| compound | system | functional | remark | outward translational energy of desorbed HfBrO2 (estimated, 20.49 eV recoil) [eV] | outward translational energy of desorbed HfBrO2 (estimated, 23.96 eV recoil) [eV] | outward translational energy of desorbed HfBrO2 (estimated, 30.47 eV recoil) [eV] |
|---|---|---|---|---|---|---|
| reconstructed m-HfO2(001) (initially bare) with 0.9 per nm² of O→2 Br substitutions | recoil ejection of HfBr from the surface, collective kick of the HfBr unit (shared ligands in) along the surface normal, outward, 5 Hf–O and 2 Br–Hf bonds to the surface, Hf at −1.92 Å relative to the highest atom, 1.06 nm² cell, 0 K | r2SCAN molecular dynamics | not checked against measurements | 0.09 | 4.7 | 12.17 |